Computed values

compound & space group & system & method & remark & ΔM$_{tot}$ per vacancy [Bohr magnetons] \\
\hline
K2RuONBr5 & Pnma & neutral Ru vacancy & r²SCAN+rVV10 & - & 0.00 \\
Mo6 Na1 Se8 & R$\bar{3}$, no. 148 & neutral Se-site vacancy (V$_\text{Se}$) & r²SCAN & - & 0.00 \\
Al1 As1 Se1 Zn1 & R3m, no. 160 & neutral Se-site vacancy (V$_\text{Se}$) & r²SCAN+rVV10 & - & 0.00 \\
O2 Rb1 Sm1 & R$\bar{3}$m, no. 166 & neutral O-site vacancy (V$_\text{O}$) & r²SCAN & 4f moments left out & 0.00 \\